{"compound": "hexagonal LaPt4Ga6", "space_group": "#187", "system": "(11-21) slab", "method": "r²SCAN+rVV10", "surface energy [J/m2]": 1.45}
{"compound": "Sm2Ir2Cd", "space_group": "Immm", "system": "(112) surface", "method": "r2SCAN", "surface energy [J/m2]": 1.14}